Simulation summary

Compound	Symmetry	System	Functional	Remark	Result	measured
Ca2ZnO3	Immm	-	LDA+U	-	atomic volume 12 Å³ per atom	-
Y4InS2	P21/m	germanium substitutional on indium, on 1 of 4 sublattice sites	DFT-HSE06	-	ΔE_sub -0.5 eV	-
Ba2LaTaO6	C2/m	arsenic substitutional on oxygen (4-fold site), on 1 of 24 sublattice sites	HLE16	-	net spin magnetization integrated over the cell 1.035 Bohr magnetons; highest spin moment of any atom 0.404 Bohr magnetons	-
(100)-oriented Np2Pd2In surface	P4/mbm	thickness t = 7.5 Å	PBEsol+SOC	not the ground state	highest spin moment of any atom 3.687 Bohr magnetons; maximum absolute m_orb over all atomic sites 3.890 Bohr magnetons	-
Y2PTe	R3m	lanthanum substitutional on yttrium (3-fold site), on 1 of 14 sublattice sites	DFT-r2SCAN	-	DOS within ~0.4 eV of E_F 0.426 states/eV per atom	-
CaOBr	C2/m	-	MACE-MPA-0+D3(BJ) (machine-learned potential)	-	bulk elastic modulus 21 GPa	-
stannite Cu2ZnGeSe4	-	-	vdW-DF3-opt2	-	calculated energy separation between the highest filled and lowest empty states 0.000 eV	-
(110)-oriented La3ZnIn2 surface	P4/mmm	thickness t = 5.3 Å	BLYP	doubtful	DOS within ~0.2 eV of E_F 1.077 states/eV per atom	-
(100)-oriented LaAgO surface	P4/nmm	thickness t = 10.0 Å	DFT-HSE06	-	E_vac − E_CBM 2.2 eV	-
Zr4AlN2	Cmcm	chlorine substitutional on nitrogen, on 1 of 8 sublattice sites	DFT-HSE06	-	DOS within ~0.4 eV of E_F 0.357 states/eV per atom	-
CaC6	P63/mmc	neutral vacant calcium site, Ca-rich environment, 42 atoms per supercell	PET-OMAD-S (machine-learned potential)	-	E_form 0.7 eV	-
MgCd2Cl6	C2/m	-	SevenNet-l3i5+D3(BJ) (machine-learned potential)	-	ΔE_f -1.5 eV per atom	-
Cs4CuAgNb2S8	F222	-	DFT-PBEsol	-	atomic volume 31 Å³ per atom	-
SnSTe	C2	neutral antisite tin on the tellurium sublattice (site 2 of 2), 24-atom cell, μ_i = μ_i(pure element)	DFT-HSE06	doubtful: it includes the strain energy of another functional's geometry	E_form -0.1 eV	-
(010)-oriented CaSn2S5 surface	P-1	thickness t = 12.8 Å	DFT-HSE06	-	average nearest-neighbor distance ⟨d_NN⟩ 2.437 Å; z_max − z_min of the slab's atomic positions 12.72 Å; shortest nearest-neighbor distance 2.308 Å	-
(100)-oriented AgPSe surface	Pnma	thickness t = 12.3 Å	DFT-r2SCAN	-	surface energy per unit area 0.2 J m⁻²	-
ScCuSeS	Cm	-	DFT-HSE06	-	volumetric mass density 4.625 g cm⁻³; average nearest-neighbor distance ⟨d_NN⟩ 2.399 Å; cell length a 6.619 Å; lattice constant b 11.46 Å; length of lattice vector c 6.237 Å; lattice parameter β (conventional cell) 90.10 deg	-
Y3Sc2In3N8	Cm	Mg substituting for Sc (site 2 of 2), 1 in 4	DFT-PBEsol	-	ΔE_sub 3.6 eV	-
orthorhombic BiMnO3	-	-	r²SCAN+rVV10	-	DOS within ~0.4 eV of E_F 0.136 states/eV per atom; electron spin polarization in an energy window around E_F 100 %; highest spin moment of any atom 3.591 Bohr magnetons	BiMnO3 (monoclinic perovskite, C2): ordered moment = 3.2 μB (for Mn, 20 K, neutron powder diffraction)
(110)-oriented orthorhombic BaVS3 surface	-	thickness t = 5.7 Å	DFT-HSE06	-	net magnetic moment μ 0.2 μB per atom	-
(10-11)-oriented RbBS2 surface	R-3c	thickness t = 11.2 Å	HISS+SOC	-	calculated E_gap 4.0 eV	-
(001)-oriented low-temperature orthorhombic NaCN surface	Pmmn	thickness t = 9.7 Å	HISS	-	calculated direct band gap 6.998 eV	-
(010)-oriented Pt5In surface	C2/m	thickness t = 8.5 Å	r²SCAN-L	doubtful: it includes the strain energy of another functional's geometry	surface energy per unit area 1.8 J m⁻²	-
(001)-oriented CsTl2NbTe4 surface	I-42m	thickness t = 4.5 Å	DFT (LDA)	-	E_vac − E_CBM 3.6 eV	-